DFT results

Crystal & Functional & Remark & Result \\
\hline
one Re atom on free-standing monolayer 1H-MoS2 with Nb in place of one Mo & HSE06+rVV10 on r²SCAN+rVV10 geometries & not checked against measurements; a trap on the path costs more to leave; assumes that the spin changes freely & cross-layer diffusion barrier starting at the landing site 1.57 eV \\
one N atom on free-standing monolayer h-BN with a four-atom hole (one B and its three neighbours) & RPBE-D3(0) on r²SCAN+rVV10 geometries & r2SCAN+rVV10 missed the one such barrier measured; bonds of the sheet break open; only between two bound sites, not for getting free; leaving the opening costs more; changing places with one of the sheet's atoms may be far easier; partly strain, at r2SCAN+rVV10's lattice constant & barrier height for translocation through the sheet starting from where it lands 0.06 eV \\
lone Pt adatom on a suspended 1H-MoS2 sheet, one layer thick, strained 4% in biaxial tension, with two nearest S vacancies on opposite surfaces & RPBE on r²SCAN+rVV10 geometries & not checked against measurements; may not be converged; leaving the opening costs more & cross-layer diffusion barrier starting at the landing site 0.73 eV \\
one F atom on free-standing graphene with a six-atom hole (one ring) whose 6 rim atoms are replaced by N & HSE06-D3(BJ) on r²SCAN+rVV10 geometries & r2SCAN+rVV10 missed the one such barrier measured; partly strain, at r2SCAN+rVV10's lattice constant & barrier height for translocation through the sheet starting from where it lands 0.94 eV; E(TS) − E(sheet) − E(free atom) for passage through the sheet -0.40 eV; E_TS for penetration relative to ½ F2 0.36 eV; ΔE_TS (permeation, pristine-sheet adatom reference) 0.84 eV \\
Pb adatom on free-standing 1L 1H-WS2 with one top-face S atom exchanged for O & HSE06+rVV10 on r²SCAN+rVV10 geometries & not checked against measurements; assumes that the spin changes freely & out-of-plane diffusion barrier across the sheet from the top side, from the landing site 7.39 eV; permeation barrier through the sheet from the lower side, relative to the adsorption site where the atom lands 7.30 eV \\
one Sc adatom on free-standing monolayer 1T-PtSe2 with one Pt vacancy & rev-vdW-DF2 on r²SCAN+rVV10 geometries & not checked against measurements; may not be converged; the atom pulls one of the sheet's from its place; from below, a trap on the path costs more to leave; leaving the opening costs more & out-of-plane diffusion barrier across the sheet from the top side, from the landing site 3.92 eV; permeation barrier through the sheet from the lower side, relative to the adsorption site where the atom lands 0.20 eV \\